## clean Cu(111) vs. SiOCH modelled as methylated a-SiO2 with 2.8 Si-CH3/nm² and 1.4 OH/nm², initial uptake of bis(ethylcyclopentadienyl)ruthenium after the inhibitor trichloro(propyl)silane (100 Pa; a layer with a one-molecule gap in each cell wherever it stays), precursor pressure of 10 Pa
transition-state theory on r²SCAN+rVV10 (no better than guessing on published processes) results
remark: this method missed its lab check on sticking probabilities; first steps on ideal surfaces, not a film's selectivity; one patch of a glass that a learned potential made; the limits are for a further step that takes 1 s or no time; the slab may have a lower form; this approach missed its lab check on selectivity; uptake on Cu(111) may be too high; uptake on SiOCH may be too high
lower limit of log_10[R_uptake(Cu(111))/R_uptake(SiOCH)] at 150 °C: 15.5
upper limit of log10(R_Cu(111)/R_SiOCH) for uptake at 150 °C: 19.4